{"compound": "a-InGaZnO₄ (cooling rate 3 K/ps)", "system": "Zn atom (bonded to 4 O; 2.92 Å from the defect) at interstitial H (charge -1; as a hydroxyl; nearest metals Ga at 2.4 Å, Zn at 2.5 Å, Zn at 2.9 Å, Zn at 2.9 Å and Ga at 3.1 Å)", "method": "DFT (r2SCAN)", "remark": "not checked against measurements; a learned potential made the glass; metals trap two of the electrons, and in HSE06 such forms are almost never as stable as charge +1; without the cell's charged background, about 0.2 eV higher per unit of positive charge; with the core hole its sign may differ", "Zn 1s XPS binding energy shift (initial-state approximation) referenced to the mean of all Zn sites in the defect-free film [eV]": -0.30, "initial-state contribution to the Zn 1s binding energy shift, referenced to the same atom with no defect present [eV]": 0.01}